## monoclinic Th₂NaRb₃Te₆ in #12
r2SCAN+rVV10 results
energy above hull: 25 meV/atom
cohesive energy: 4.02 eV/atom
density: 5.30 g/cm³
formation energy with spin-orbit coupling: -1.405 eV/atom

## tetragonal ReK₂CsO₄ in #82
DFT (r2SCAN) results
electron effective mass: 4.10 electron masses

## tetragonal Au₄Ag₃Mn in #139
DFT (r2SCAN) results
volume: 17.1 Å³ per atom

## orthorhombic FeNbSi in #62
DFT (r2SCAN) results
states at the Fermi level per eV per atom of its element (Nb 4d): 0.74
states at the Fermi level per eV per atom of its element (Fe 3d): 0.82
states at the Fermi level per eV per atom of its element (Si 3p): 0.12

## triclinic PdRuLa₃ in #2
DFT (r2SCAN) results
electrons per atom (filled shells, Pd 4d): 9.3
band centre from the Fermi level (filled shells, Pd 4d): -3.31 eV

## tetragonal Cu₂Rh₄Y₂B in #139
DFT (r2SCAN) results
nearest neighbours (Rh–B): 2.09 Å
nearest neighbours (Cu–B): 2.10 Å
nearest neighbours (Y–Rh): 2.84 Å

## Sr2Pt6Ge3 in P-62m
DFT (r2SCAN) results
formation energy: -0.72 eV per atom

## hexagonal Re₂C in #194
DFT (r2SCAN) results
mean Bader basin volume (Re): 13.1 Å³
mean Bader basin volume (C): 8.3 Å³